InAs(110) clean surface, reaction N2H4 → NHNH2* + H* (dissociative adsorption), 1.57 nm² surface cell
functional: rev-vdW-DF2//r2SCAN+rVV10
remark: not checked against measurements
adsorption energy of the reactant before it reacts (negative values mean binding): -1.08 eV
E$_{rxn}$ (product vs. separated reactants): 0.53 eV
reaction energy relative to the separated reactants, product at the best site found: -0.20 eV

[Mn(NO$_3$)(H$_2$O)$_5$]2+ (solvent: water), octahedral, quintet, ligand bound by 1 O; ligand, in any protonation state: nitrate
functional: B3LYP-D4/C-PCM with 12 explicit outer waters
average Mn–O(ligand) bond length: 2.259 Å
⟨r(Mn–OH2)⟩: 2.003 Å
H-bond count with outer waters (solute as donor): 9
total number of HBs accepted from the outer solvating waters: 1